DFT results

According to r²SCAN+rVV10, fluorinated anatase TiO2(101), with 5.2 terminal F and 5.2 bridging F per nm², after adsorbing 5.2 HF per nm² (A = 1.16 nm² per surface cell) (remark: a rebuilt layer, which a real surface needn't reach; from a provisional projection) has an average ICOHP of the F-Ti bonds for added F coordinated to 1 Ti of -6.70 eV and an average F–Ti ICOBI of added F atoms coordinated to 1 Ti of 1.02.